Nb4Pt3Rh (Pmmm, No. 47) by PET-OMat-S (machine-learned potential) -> Hill-averaged shear modulus G_H 105.4 GPa, Hill Young's modulus E_H 272.3 GPa, Poisson's ratio (Hill) 0.292, polycrystalline longitudinal elastic wave velocity v_l 5.165 km s⁻¹, transverse acoustic velocity v_T in polycrystalline form 2.800 km s⁻¹, Debye temperature from elastic constants 366.4 K
MoCo4Al5 (P4/mmm) by MACE-MPA-0 (machine-learned potential) -> Hill-averaged shear modulus G_H 88.40 GPa, Hill Young's modulus E_H 226.7 GPa, second-order elastic constant C11 282.3 GPa, second-order elastic constant C12 131.3 GPa, second-order elastic constant C13 137.0 GPa, second-order elastic constant C33 203.3 GPa
MgAl2SiO6 (R3, No. 146) by SevenNet-l3i5 (machine-learned potential) -> Hill-averaged shear modulus G_H 128.4 GPa, Hill Young's modulus E_H 320.9 GPa, second-order elastic constant C11 408.4 GPa, second-order elastic constant C12 149.1 GPa, second-order elastic constant C13 99.72 GPa, second-order elastic constant C33 411.4 GPa
ScSiSe3 (R-3, No. 148) by PET-MAD-S 1.6+D3(BJ) (machine-learned potential) -> Hill-averaged shear modulus G_H 20.76 GPa, Hill Young's modulus E_H 51.32 GPa, second-order elastic constant C11 106.5 GPa, second-order elastic constant C12 23.31 GPa, second-order elastic constant C13 10.56 GPa, second-order elastic constant C33 34.95 GPa